| crystal | space group | system | functional | remark | result |
|---|---|---|---|---|---|
| ferroelectric lithium tantalate | R3c, No. 161 | titanium incorporated on the tantalum sublattice (Ti_Ta), with the pure elements as reservoirs | rev-vdW-DF2 with HSE06 band edges | not checked against measurements | E_form (EF at midgap) 0.74 eV; favoured charge state with the Fermi energy at the middle of the band gap -1 e |
| the gas-phase dissociative ionization e⁻ + MgI → Mg⁺ + I + 2 e⁻ | - | - | ωB97M-V//ωB97X-D3(BJ) | not checked against measurements | thermochemical reaction threshold ΔE(0 K) 9.37 eV |
| amorphous mixed oxide of indium, gallium and zinc in the atomic proportions 1:2:1 | - | In atom (bonded to 6 O at 2.05 to 2.26 Å), defect-free, quenched sample 1 | r2SCAN meta-GGA | such values missed their lab check, which had only other elements; a learned potential made the glass | QCC C_Q for In-115 -206 MHz; ηQ 0.64 |
| two-layer HfSe₂ in parallel orientation (bottom layer AbC, top layer BcA) | - | sites lettered from the bottom, anions in capitals | rev-vdW-DF2 | not checked against measurements | E_VBM − E_vac (top side) -5.628 eV; EC − E_vac,top -5.262 eV |
| Co at the (10-11)[1-210] symmetric tilt grain boundary in hcp Ru | - | substituting for Ru 2.3 Å from the boundary plane, one solute atom per 0.66 nm² | r2SCAN meta-GGA | this method missed its lab check | E_seg relative to a substitutional site in bulk Ru (negative if bound) -0.08 eV |
| zinc blende Si₀.₅Ge₀.₅ | - | interstitial silicon (Siᵢ), an ordered alloy, net spin 0 μB at charge +2 and 1 μB at charge +1 | HISS | it has rearranged away from the named sites; one charge is never the lowest (negative U); such values missed their lab check | Franck–Condon shift dFC in charge state +2, from the geometry of charge state +1 1.00 eV; Franck–Condon shift dFC in charge state +1, from the geometry of charge state +2 0.10 eV |
| interstitial H in a non-crystalline In-Ga-Zn mixed oxide (In:Ga:Zn = 1:4:1 by moles of metal) | - | mean over sites | HSE06 hybrid DFT | a learned potential made the glass; not checked against measurements; the RPA puts such levels lower in energy | (+1/-1) transition level below the conduction band minimum (only hydride configurations counted for charge -1) -0.57 eV |
| anatase TiO2 | - | (001) film at +1% biaxial strain, space group I41/amd | r2SCAN+rVV10 | not checked against measurements | energy cost of straining the stress-free cell 6.8 meV per formula unit; mean of the two in-plane principal stresses (tension taken as positive) 3.1 GPa |
| bare amorphous InGaZnO4 | - | Cl atom (bonded to Ga) of intact adsorbed GaCl3, coverage 0.86 per nm² | PBEsol ΔSCF on r2SCAN+rVV10 geometries | its lab check passed, but had no case like this; one small patch, and a learned potential made the glass; partly dissociated, with a bond stretched by over 18% | Cl 2p3/2 XPS binding energy referred to the vacuum level of the surface before adsorption and calibrated to a single measured peak 204.27 eV |
| amorphous Ga-Zn oxide (Ga:Zn = 2:1) | - | O vacancy holding one H (charge 0; as H on metal; the missing O was bonded to 2 Ga and 1 Zn; nearest metals Zn at 1.6 Å, Ga at 1.9 Å, Ga at 2.2 Å, Zn at 3.3 Å and Zn at 3.6 Å) | LAK on r2SCAN geometries | not checked against measurements; a learned potential made the glass; this form is never the stable one in HSE06 | root-mean-square width of the entire electron spin resonance spectrum arising from indium, gallium and hydrogen hyperfine interactions 56.9 mT; rms width of the whole ESR spectrum from In, Ga and H hyperfine coupling with the dominant nucleus omitted 13.4 mT; normalized participation ratio of the spin density (~170-atom cell) 0.047 |
| bare Ge(100) slab with p(2×2) dimer buckling | - | surface Ge atom (bonded to 3 Ge, and to F of the adsorbate; 0.4 Å below the adsorbate-free surface's top heavy atom; one of 3 alike) beside reacted ClF3 (split into Cl (on Ge) and 3 × F (on Ge)), coverage 0.78 per nm² | r2SCAN on r2SCAN+rVV10 geometries | other products may be lower | Q_Bader of Ge (ground state) 0.69 e; final-state partial charge on Ge from Bader analysis, including the charge of the core hole 0.47 e; initial-state Ge 3d5/2 CLS range over like atoms (max − min) 0.09 eV |
| β-Si3N4(0001) with 6.0 NH2 and 6.0 NH per nm² | - | reaction N-H* + Zr(NEtMe)4 → N-Zr(NEtMe)3* + HNEtMe (first ligand exchange), 1.50 nm² cell | RPBE//r2SCAN+rVV10 | r2SCAN+rVV10 missed its lab check on barriers | barrier height referenced to the adsorbed state 1.06 eV; ΔETS with reactants at infinite separation as reference 2.34 eV; backward barrier from the adsorbed products 0.26 eV |
| 4H-SiC (P63mc) with Ge on 2.78% of the C sites (1.3×10²¹ cm⁻³) | - | periodic array of neutral dopants, site beside 4 Si (quasi-cubic), at the undoped r2SCAN lattice, site symmetry 3m, no spin-orbit coupling | r2SCAN meta-GGA | not checked against measurements; another form is close in energy, and other methods may prefer it | cell volume times rms matrix element of the dopant potential between conduction states separated by 0.79 Å⁻¹ and lying 0.40 eV from the band edge 8 eV Å³ |
| RhPb₂ | I4/mcm, No. 140 | r2SCAN structure | HSE06 hybrid DFT | - | vF (Fermi-surface average) 7.69 ×10⁵ m/s |
| perovskite-type SrTiO₃ in which calcium replaces 1 of the strontium atoms in 8 formula units | - | stress-free, space group P1 | r2SCAN+rVV10 | not checked against measurements | CN_eff(Ca) 10.4; maximum calcium offset with respect to its site in the ideal structure 0.09 Å; average length of the bonds to titanium 1.950 Å; shortest Ti–ligand distance 1.905 Å; CN_eff(Ti) 5.9; maximum titanium offset with respect to its site in the ideal structure 0.07 Å |
| L10 TiGa | P4/mmm | - | r2SCAN + Boltzmann transport | this method missed its lab check | ρph along the a axis at 373 K 15.3 μΩ·cm; electron-phonon resistivity at 373 K along [001] 34.2 μΩ·cm; directionally averaged electron-phonon resistivity at 373 K 18.8 μΩ·cm |